[DFT (LDA)] SnCu₃ (P6₃/mmc): electronic DOS in a window of about ±0.4 eV centered on the Fermi energy = 0.262 states/eV per atom
[DFT-r2SCAN] InAl2NAs2 (Cm): electronic DOS in a window of about ±0.4 eV centered on the Fermi energy = 0.051 states/eV per atom
[SOGGA11] Nb14MoIn (P4/mmm): electronic DOS in a window of about ±0.4 eV centered on the Fermi energy = 1.091 states/eV per atom
[DFT-r2SCAN] Pt₄Ti₃Si₄ (C2/m), point defect V_Pt×, 33-atom cell: electronic DOS in a window of about ±0.4 eV centered on the Fermi energy = 0.503 states/eV per atom
[MS1] In₂Pd (I4/mcm): electronic DOS in a window of about ±0.4 eV centered on the Fermi energy = 0.404 states/eV per atom
[TM] Sn₂HfS₂Te₃Se (P1): electronic DOS in a window of about ±0.4 eV centered on the Fermi energy = 0.360 states/eV per atom
[rev-vdW-DF2] Ir₄Ba₃Ge₁₆ (Fmmm), point defect V_Ge× (site 4 of 4), 46-atom cell: electronic DOS in a window of about ±0.4 eV centered on the Fermi energy = 0.425 states/eV per atom
[HSEsol] AlGa₂CuSr (I-4m2): electronic DOS in a window of about ±0.4 eV centered on the Fermi energy = 0.299 states/eV per atom